Simulation summary

HSE06 hybrid DFT predicts that GeSi5C6 (P31m) has a computed smallest direct gap of 3.233 eV.